First-principles data

| Compound | Symmetry | Case | Theory | Average electron effective mass [m₀] |
|---|---|---|---|---|
| hexagonal Li3Na3Sb2 | P-6m2 | - | BLYP+D3(BJ) | 0.35 |
| cubic lithium fluoride | Fm-3m | +0.5% biaxial strain in the (111) plane | PBEsol+D3(BJ) | 0.88 |
| NaCl-type calcium selenide | - | at 1 GPa | PBEsol+D3 | 0.35 |
| cubic Zn3MgSe4 | P-43m | - | PBEsol | 0.11 |